Simulation summary

| formula | space group | case | functional | remark | result |
|---|---|---|---|---|---|
| MoTi$_5$Zn$_4$(110) | P4/mmm | 6.7 Å thick | HISS | doubtful: it includes the strain energy of another functional's geometry | γ$_{surf}$ 2.20 J m-2 |
| ScZrSi | P4/nmm | (100) surface, 16.0 Å film | WC | - | work function φ 2.77 eV |
| PbTe$_2$ | Pnnm | - | HISS+SOC | doubtful: the gap is so narrow that the bands may be crossed or inverted | computed VBM–CBM gap 0.13 eV |
| SnNb2O6 | C2/c | (001) surface, 5.6 Å film | HSE03 | doubtful: the cells may differ in a second way, such as a distortion that only some of them made, so their differences needn't come from the stated change | conduction band minimum below the vacuum level 3.64 eV |
| Mg4La2IrRh | Amm2 | Li substituting for Mg (next to 2 Ir, 5 La, 4 Mg and 1 Rh), 1 in 12 | SCAN+rVV10 | - | DOS within ~0.4 eV of E$_F$ 0.613 states/eV per atom |
| NbS2H | R3m | sheet, 2 layers | DFT (LDA) | - | conduction band minimum below the vacuum level 4.54 eV |
| Sb$_5$Ti$_{11}$ | C2 | neutral interstitial nitrogen, 32 atoms/cell | optB88-vdW | - | DOS within ~0.4 eV of E$_F$ 1.000 states/eV per atom |
| Cu3Au-type Pt$_3$Sn(311) | - | 6.0 Å thick | r2SCAN+D3(BJ)-ATM+SOC | - | computed VBM–CBM gap 0.00 eV |
| AlCoTi | P6$_3$/mmc | zinc replacing aluminum (site 1 of 2), 1-in-12 replacement | MACE-MPA-0 (machine-learned potential) | - | substitution energy E$_{sub}$ 0.44 eV |
| In2Ga6As5Sb3 | P3m1 | P substituting for As (site 3 of 5), 1 in 15 | DFT (r2SCAN) | - | a-axis lattice constant 4.181 Å; c lattice constant 27.85 Å; mean distance between the dopant and its 4 nearest neighbours 2.446 Å; change in cell volume per atom -0.466 % |
| Al$_2$IrSc | - | slab model of the (001) surface, ~14 Å thick, indexed on the ordered crystal's axes, outermost Al replaced by Tl | rev-vdW-DF2 | - | DOS within ~0.2 eV of E$_F$ 0.655 states/eV per atom |
| S$_5$Te$_3$V$_2$W$_2$ | Pm | neutral sulfur antisite on the tungsten site (3-fold site), 24-atom cell, chemical potentials of the pure elements | DFT (LDA) | doubtful: it includes the strain energy of another functional's geometry | defect formation enthalpy ΔH$_f$ 2.25 eV |
| Y3Ag2In | P4/mmm | (110) surface, 7.6 Å film | DFT (r2SCAN) | - | γ$_{surf}$ 1.07 J m-2 |
| MoW$_2$ | Cmmm | neutral tungsten vacancy (next to 4 Mo and 4 W), 24-atom supercell, W-rich conditions | rev-vdW-DF2 | doubtful: it includes the strain energy of another functional's geometry | defect formation enthalpy ΔH$_f$ 3.44 eV |
| Ag$_3$Ni$_5$ | Cmmm | - | hybrid DFT (HSE06) | doubtful: the run may have ended in a false, metastable or unconverged electronic or spin state | DOS within ~0.4 eV of E$_F$ 0.272 states/eV per atom; spin polarisation of the electronic states near the Fermi level -18.69 %; highest spin magnetic moment among all atomic sites 0.962 μ_B |
| SnTi$_2$ | P6$_3$/mmc | magnesium replacing tin, 1-in-12 replacement | DFT (r2SCAN) | - | a-axis lattice constant 4.725 Å; c lattice constant 5.633 Å; mean distance between the dopant and its 11 nearest neighbours 2.940 Å; change in cell volume per atom 0.051 % |
| Au8InSn2 | C2/m | - | hybrid DFT (HSE06) | doubtful: it includes the strain energy of another functional's geometry | E$_f$ -0.04 eV atom⁻¹ |
| cubic Laves phase Co$_2$Nb | - | - | hybrid DFT (HSE06) | - | DOS within ~0.4 eV of E$_F$ 0.871 states/eV per atom |
| Zr2Ta2WC5 | C2/m | (100) surface, 4.6 Å film | DFT (r2SCAN) | - | DOS within ~0.2 eV of E$_F$ 0.492 states/eV per atom |
| Hg5ZnS3Se3 | P3m1 | P substituting for S (site 3 of 3), 1 in 9 | hybrid DFT (HSE06) | - | computed width of the largest electronic gap close to E$_F$ 0.333 eV; computed ε(lowest unoccupied) − ε(highest occupied) 0.000 eV |
| rhombohedral perovskite CuLaO$_3$ | - | - | WC | - | computed VBM–CBM gap 0.00 eV |
| CaCu$_3$(11$\bar{2}$0) | R$\bar{3}$m | 6.2 Å thick | DFT (r2SCAN) | doubtful | DOS within ~0.2 eV of E$_F$ 0.370 states/eV per atom |
| MoO$_6$Ta$_2$ | P4$_2$/mnm | - | r2SCAN+rVV10 | - | volume 11.5 Å³/atom |
| LiHf2N3 | C2/m | - | DFT (PBEsol) | doubtful: it relaxed to a cell whose proportions differ from the given one's by over 8% | m$_h$* (harmonic average over directions) 0.747 m_e |